zincblende GeSi (space group F-43m), substitutional Ni on the Si site, ordered structure, neutral charge state by r2SCAN (remark: rough, as its electronic state depends on the k-points) → off-center displacement of Ni 0.17 Å
rocksalt MgO, substitutional Ni on the Mg site, defect charge of +2 by r2SCAN → off-center displacement of Ni 0.00 Å